cubic gallium antimonide (space group F$\bar{4}$3m), Cu_i at the Ga-terminated core of the 90° Shockley partial, Burgers vector 1/6⟨112⟩, line along ⟨110⟩, glide plane (111), core structure: glide set, with the double-period reconstruction, one defect per 17.3 Å of line by HSE06 on r²SCAN geometries (remark: the same calculation in r2SCAN missed its lab check in Si; includes the potential of a charged line, which depends on the cell; an electronic state is unsure) -> defect–dislocation interaction energy at defect charge q = +1, with attraction counted as positive 0.73 eV